Computed values

orthorhombic AlAs2Ga2P in Imm2 was studied in HLE16, where its hole eff. mass (directional harmonic avg.) equals 0.245 m_0.